r2SCAN+rVV10 shifted to the HSE06 gap predicts that C2H6O6Zn (space group P21/c) has a refractive index n (λ → ∞) of 1.55, an electronic contribution to the dielectric constant of 2.40, an index of refraction at 589 nm of 1.56, a Δn(λ → ∞) of 0.074, a Δn(589 nm) of 0.079 and an Abbe number (ν_d) of 65.

r2SCAN predicts that CsKAgF6 (space group C2) has a V_zz at the Cs nucleus of -3.39 ×10²¹ V/m², a Cs-site field-gradient asymmetry parameter of 0.73, an absolute value of the nuclear quadrupole coupling constant of cesium of 0.281 MHz, a highest Cs NQR frequency of 0.057 MHz, a V_zz at the K nucleus of 2.73 ×10²¹ V/m² and a K-site field-gradient asymmetry parameter of 0.18.